Computed values

1. TaNb3P4 (C2), +3% (001) biaxial strain: PBEsol lowest zone-center optical phonon frequency (negative if imaginary) 135.5 cm⁻¹
2. Zr2Ta3C2N3 (I4mm): MACE-MPA-0 (machine-learned potential) lowest zone-center optical phonon frequency (negative if imaginary) 40.72 cm⁻¹
3. spinel trisilicon tetranitride, at 4.5 gigapascals: PBEsol lowest zone-center optical phonon frequency (negative if imaginary) 313.1 cm⁻¹, orientationally averaged electronic relative permittivity ε_r,∞ 5.259; vs experiment: Si3N4 (amorphous) at ambient pressure: electronic permittivity = 4.2
4. SnPbSi6 (R3m): r2SCAN lowest zone-center optical phonon frequency (negative if imaginary) 62.15 cm⁻¹